First-principles data

GaSb in I-4m2, (100)-oriented surface, 5.5 Å film by HSEsol → calculated bandgap 0.00 eV [lab value: bulk GaSb (sphalerite, F-43m): band gap 0.68 eV (298 K)]
NaAg2Bi3ZrS8 in C2/m by B1WC → calculated bandgap 1.59 eV